DFT results

Cu3Au-type Pt3Ti by PBEsol+DMFT => largest long-lived d-shell local moment in the paramagnetic state 0.081 μB, largest instantaneous d-shell magnetic moment 1.554 μB
ZrMn6GaGe5 [P-6m2] by PBEsol+DMFT => largest long-lived d-shell local moment in the paramagnetic state 1.906 μB, largest instantaneous d-shell magnetic moment 2.617 μB